| crystal | space group | functional | remark | net magnetization [μB per atom] |
|---|---|---|---|---|
| orthorhombic aluminum silicide (Al₂Si) | Immm | DFT (r2SCAN) | - | 0.0 |
| tetragonal manganese rhodium oxide (MnRhO₄) | P-42₁m | r²SCAN+U | - | 0.0 |
| orthorhombic AlZnON | Pmc2₁ | r²SCANh | - | 0.0 |
| orthorhombic ordered Ge₀.₅Si₀.₅B₃ | Imma | hybrid DFT (HSE06) | - | 0.0 |
| tetragonal aluminum arsenate | I-4 | DFT (r2SCAN) | - | 0.0 |
| orthorhombic GaLiGe₂N₄ | Pmn2₁ | hybrid DFT (HSE06) | - | 0.0 |
| tetragonal neodymium thorium boride (Nd₇ThB₄₈) | P4/mmm | DFT (r2SCAN) | 4f moments left out | 0.0 |
| tetragonal niobium vanadium germanide (Nb₂VGe₂) | P4/mbm | DFT-PBEsol | - | 0.0 |
| cubic nickel gallium hydride (Ni₃GaH) | Pm-3m | DFT (r2SCAN) | - | 0.0 |
| rhombohedral ordered CsRb₁.₅Na₀.₅TaO₄ | R3 | PBE0 | - | 0.0 |
| trigonal titanium tin oxide (Ti₄Sn₅O₁₈) | P321 | DFT (r2SCAN) | - | 0.0 |
| Cu2S | P63/mcm | hybrid DFT (HSE06) | - | 0.0 |
| orthorhombic iodine trichloride | Pnma | HSE06+D3 | - | 0.0 |
| rhombohedral AlNaSi₇P₂ | R3m | hybrid DFT (HSE06) | - | 0.0 |
| monoclinic cesium bismuth vanadium oxide (Cs₂BiVO₆) | P2₁/m | DFT (r2SCAN) | - | 0.0 |
| orthorhombic cobalt tin tantalum oxide (CoSnTa₂O₈) | Immm | r²SCAN+U | - | 0.0 |
| triclinic ordered GeSe₀.₂₅S₀.₇₅ | P-1 | r²SCAN+D4 | - | 0.0 |
| monoclinic scandium titanium nitride (ScTiN₂) | C2/m | DFT (r2SCAN) | - | 0.0 |
| orthorhombic lanthanum ruthenium rhodium boride (LaRu₂RhB₂) | Cmmm | DFT (r2SCAN) | - | 0.0 |
| BaGeAs2 | I-42d | DFT (r2SCAN) | - | 0.0 |
| orthorhombic magnesium zinc arsenide (MgZn₂As₂) | Ibca | DFT (r2SCAN) | - | 0.0 |
| Cu2ZnP8 | P21/c | DFT (r2SCAN) | - | 0.0 |
| trigonal magnesium beryllium vanadium oxide (MgBe₂V₂O₈) | P-3 | DFT (r2SCAN) | - | 0.0 |
| triclinic LiNa₂K₃AsP₁₇ | P1 | hybrid DFT (HSE06) | - | 0.0 |